DFT results

InGaZnO<sub>4</sub> in the amorphous phase, O atom (neighbours Zn at 2.00 Å (which has 4 O), In at 2.10 Å (5 O), Ga at 2.16 Å (5 O), In at 2.19 Å (5 O); 2.13 Å from the defect) at an O vacancy holding one H (charge +1; as H on metal; the missing O was bonded to 1 In, 2 Ga and 1 Zn; nearest metals Ga at 1.8 Å, Zn at 2.1 Å, In at 2.3 Å, Ga at 2.3 Å and Ga at 3.4 Å) by LAK on r2SCAN geometries (remark: such values missed their lab check; a learned potential made the glass) -> quadrupole coupling C_Q of ¹⁷O -2.03 MHz, field-gradient asymmetry η 0.69